Simulation summary

compound  symmetry  system  method  enthalpy relative to the I4̄3d phase [meV/atom]
γ-silicon nitride  Fd3̄m, #227  at 4 GPa  GFN1-xTB (tight binding)  -72.05